Crystal	Space group	Case	Method	Electron work function [eV]
CaNi5B2	Immm	(001) surface, no spin	DFT-r2SCAN	3.03
Al2 B2 Co3(111)	No. 65	-	DFT-r2SCAN	4.93
lambda-WFe$_{2}$(11$\bar{2}$0)	-	-	DFT-r2SCAN	4.24
Hf1 In1(201)	No. 123	-	DFT-r2SCAN	3.97
ordered Hf$_{0.5}$Zr$_{0.5}$(11$\bar{2}$2)	No. 187	-	DFT-r2SCAN	3.60
Ag1 Au2 Cu1(102)	No. 123	-	DFT (LDA)	5.29
B1 LuS(100)	-	-	DFT-r2SCAN	2.35
cubic perovskite SrNbO3	Pm-3m	(100) surface	r2SCAN+rVV10	2.62
Ba3 Mg1 Tl1(010)	No. 26	-	r2SCAN+rVV10	2.46
Ru1 Sc2 Zn3(02$\bar{2}$1)	No. 166	-	r2SCAN+rVV10	3.83
C1 Gd2(10$\bar{1}$7)	No. 166	-	r2SCAN+rVV10	2.84
Nb1 Re1 Ta2(111)	No. 225	-	DFT-r2SCAN	3.67
Ga1 Ir1 Nb6(110)	No. 200	-	DFT-r2SCAN	4.01
Ge4 Ni3(310)	No. 12	non-spin-polarized	DFT-r2SCAN	4.57
Fe1 Ge2(112)	No. 140	-	DFT-r2SCAN	4.33
NiAs-type PtSn(21$\bar{3}$0)	No. 194	-	DFT-r2SCAN	4.64
AcZn	Pm-3m	(210) surface	DFT-r2SCAN	3.09
TaSe3	P21/m	(10-1) surface	rev-vdW-DF2	5.23
Zn1 Zr3(101)	No. 139	-	DFT-PBEsol	3.92
Ca2 Cu6 Ge6 Tm1(133)	No. 69	-	DFT-r2SCAN	4.13
Cu1 Ho5 S4(101)	No. 12	-	DFT-r2SCAN	2.84
Mo1 Si1(103)	No. 129	-	DFT-r2SCAN	4.46
La1 Zn11(210)	No. 141	-	DFT-r2SCAN	4.06
CuRu2O6	P321	(10-10) surface	DFT-r2SCAN	6.05